First-principles data

When the decomposition of chemisorbed or physisorbed CH3CH2CH2C to surface-bound CH3CH2CHC and H on Al/Sc-terminated Al3Sc(111) is calculated with r2SCAN+rVV10//rev-vdW-DF2 (remark: the same calculation in rev-vdW-DF2 missed its lab check), the activation energy (Ea) relative to the adsorbed reactant state is 0.56 eV.
When an O atom (bonded to 1 In and 2 Ga; 2.86 Å from the defect) at interstitial H (charge -1; as a hydroxyl; nearest metals In at 2.6 Å, Ga at 2.6 Å, Ga at 3.1 Å, In at 3.3 Å and Ga at 3.4 Å) in amorphous InGaZnO4 of low density (5.53 g/cm³) is calculated with LAK on r2SCAN geometries (remark: such values missed their lab check; a learned potential made the glass; metals trap two of the electrons, and in HSE06 such forms are almost never as stable as charge +1), the oxygen-17 quadrupolar coupling C_Q is 5.52 MHz.
When the gas-phase dissociative ionization e⁻ + Pt(MeCp) → Pt⁺ + MeCp + 2 e⁻ is calculated with B2GP-PLYP-D3(BJ)//ωB97X-D3(BJ) (remark: not checked against measurements), the 0 K thermochemical threshold energy is 11.71 eV.
We ran r2SCAN+rVV10//rev-vdW-DF2 on CH3CH2C(O)CHCHCCH/Mo(110) (remark: the same calculation in rev-vdW-DF2 missed its lab check on binding energies) and found that its harmonic-oscillator adsorption free energy at 10 Pa, 200 °C is -5.20 eV, its harmonic-oscillator adsorption free energy at 10 Pa, 300 °C is -4.85 eV and its harmonic-oscillator adsorption free energy at 10 Pa, 400 °C is -4.51 eV.
We ran transition-state theory on optB88-vdW//r2SCAN+rVV10 on bis(ethylcyclopentadienyl)ruthenium adsorbed on a full inhibitor layer of ethanol (bound by EtOH + OH* → C2H5O* + H2O; 4.7 per nm²), less one molecule per cell, on amorphous Ta2O5 with 4.7 OH per nm² (1.27 nm² cell) (remark: not checked against measurements; one patch of a glass that a learned potential made; the slab has a lower form; with estimated vibrations) and found that its Arrhenius E_des for intact molecular desorption at 250 °C is 0.95 eV, its log10 of the rate constant for non-dissociative desorption in s⁻¹ at 150 °C is 6.9, its log10 of the rate constant for non-dissociative desorption in s⁻¹ at 250 °C is 9.1 and its log10 of the rate constant for non-dissociative desorption in s⁻¹ at 350 °C is 10.6.
When the C_O–C_Si complex in α-quartz SiO2 (P3_221) (charge -1, spin 1/2, about C1 symmetry, nucleus: Si with 4 O at 1.65 to 1.75 Å and 1 C at 2.08 Å, 2.08 Å from the atom with the most spin) is calculated with DFT-HSE06 (remark: this charge is never the stable one), the site spin magnetisation (Voronoi-cell integration) is -0.006 electrons, the s-projected spin magnetization within the atom's PAW sphere is -0.003 electrons and the p contribution to the site's PAW-sphere spin magnetisation is -0.006 electrons.
We ran ωB97M(2)//PBE0-D3(BJ) on the gas-phase reaction SiI3OCH3 → SiIOCH3 + I2 (remark: the same calculation in ωB97M-V missed its lab check on main-group barriers; the program warned about an electronic state) and found that its ΔH‡ at 298 K for one step is 312.0 kJ mol⁻¹.
When the gas-phase dissociative ionization e⁻ + W(O)Me2 → WMe2 + O⁺ + 2 e⁻ is calculated with CCSD(T)//ωB97X-D3(BJ) (remark: not checked against measurements; a large triples correction; a ground state's spin is unsure), the 0 K thermochemical threshold energy is 21.22 eV.
We ran HSE06 + Boltzmann transport with a constant mean free path on Pd5Al3 (Pbam) (r2SCAN cell and atomic positions, with b > a > c) (remark: the same calculation in r2SCAN missed its lab check; a component's sign depends on the scattering that is assumed) and found that its weak-field ordinary Hall coefficient at 295 K with the magnetic field along the a axis is -2.57 ×10⁻¹⁰ m³/C, its ordinary low-field Hall coefficient RH for B ∥ b at 295 K (negative for electrons) is -4.96 ×10⁻¹⁰ m³/C, its weak-field ordinary Hall constant at 295 K for a c-axis field (positive if hole-like) is -4.38 ×10⁻¹⁰ m³/C and its orientation-averaged normal Hall coefficient at 295 K (low field, negative for n-type conduction) is -3.97 ×10⁻¹⁰ m³/C.
We ran B2GP-PLYP-D3(BJ)//ωB97X-D3(BJ) on the gas-phase dissociative ionization e⁻ + FeCl2(CO) → FeCl(CO)⁺ + Cl + 2 e⁻ (remark: not checked against measurements) and found that its 0 K thermochemical threshold energy is 11.66 eV.
When gaseous Mo(iPrCp)2H2 (name: dihydridobis(isopropylcyclopentadienyl)molybdenum) is calculated with r2SCAN-D4//ωB97X-D3(BJ) (remark: not checked against measurements), the vertical ionisation energy (VIE) is 6.03 eV and the adiabatic ionization potential is 5.86 eV.
We ran RPBE//r2SCAN+rVV10 on the ligand transfer Cl* + BBr3 → Br* + BClBr2, which hands Br to a top Hf atom (originally bonded to 4 O and 3 Cl) on chlorinated (-111) facet of m-HfO2 carrying 9.2 Cl per square nanometre (periodic surface cell, 1.31 nm² in area) (remark: r2SCAN+rVV10 missed its lab check on barriers; a lower path may exist; includes the strain of a crowded layer) and found that its reaction barrier with respect to the adsorbed reactant is 1.63 eV, its apparent activation barrier relative to the separated reactants is 1.86 eV and its overall barrier including desorption (largest rise from any state to a later one) is 1.86 eV.
We ran a collision-limit estimate on r2SCAN-D4//PBE0-D3(BJ) on the gas-phase reaction MoO2(acac)2 → MoO(acac)2 + O (acac: acetylacetonato) (remark: not checked against measurements; a ground state's spin is unsure) and found that its upper bound on log10(k∞/s⁻¹) at 200 °C is -46.8, its upper bound on log10(k∞/s⁻¹) at 300 °C is -35.7 and its upper bound on log10(k∞/s⁻¹) at 400 °C is -27.8.
We ran transition-state theory on r2SCAN+rVV10 on bis(diethylamino)silane adsorbed on clean (0001) facet of Ru (1.57 nm² of surface per supercell) and found that its Arrhenius E_des for intact molecular desorption at 250 °C is 1.62 eV, its base-10 logarithm of the Arrhenius A factor for non-dissociative desorption in s⁻¹ at 250 °C is 19.3, its log10 of the rate constant for non-dissociative desorption in s⁻¹ at 150 °C is 0.1, its log10 of the rate constant for non-dissociative desorption in s⁻¹ at 250 °C is 3.8, its log10 of the rate constant for non-dissociative desorption in s⁻¹ at 350 °C is 6.2 and its log10 of the rate constant for non-dissociative desorption in s⁻¹ at 450 °C is 8.0.
When Al_Sn in cassiterite (SnO2) (charge +1, spin 1, about C1 symmetry, nucleus: Al with 6 O at 1.84 to 2.10 Å, part of the defect, 2.09 Å from the atom with the most spin) is calculated with DFT-HSE06 (remark: the isotropic part lacks core polarization), the smallest-magnitude principal component of A(²⁷Al) is -12.1 MHz, the aluminum-27 A-tensor principal value ranked second by magnitude is -12.4 MHz and the ²⁷Al principal hyperfine constant Aii (largest in magnitude) is -13.6 MHz.
We ran transition-state theory on HSE06-D3(BJ)//r2SCAN+rVV10 on the reaction N-H* + HfCl4 → N-HfCl3* + HCl at a full inhibitor layer of acetylacetone (enol) (bound by Hacac + NH2* → C5H7O2* + NH3; 3.4 per nm²) on a-Si3N4 with 4.3 NH2/nm² and 4.3 NH/nm² (1.16 nm² supercell, gas pressure 10 Pa) (remark: not checked against measurements; an unconfirmed saddle; its edge-sharing tetrahedra may be unusually reactive; one patch of a glass that a learned potential made; the slab has a lower form; with estimated vibrations) and found that its log10 of the net rate per site in s⁻¹ at 150 °C, ignoring competing reactions is -22.0, its log10 of the net rate per site in s⁻¹ at 250 °C, ignoring competing reactions is -15.9 and its log10 of the net rate per site in s⁻¹ at 350 °C, ignoring competing reactions is -13.5.